DFT results

[rev-vdW-DF2] low-cristobalite SiO2(101) (single-silanol coverage: 4.9 nm⁻²), band of the Si-O stretch of OH bonded to Hf and Si (one mode per cell) at the reacting site after the step Ge-O-H* + HfCl4 → Ge-O-HfCl3* + HCl (earlier: GeCl4 binds at O-H and loses Cl as HCl, then H2O replaces the grafted group's Cl with OH, releasing HCl (three times)), 1.6 nm² supercell (remark: not checked against measurements; the product may have lower forms; less sure, as it couples to atoms that were held): infrared intensity (per cell, field normal to the surface) = 11 km/mol